Ta3W, (110) film, about 9 Å thick, with Re for the outermost W by DFT (PBEsol) → average DOS within approximately ±0.2 eV of the Fermi level 0.934 states/eV per atom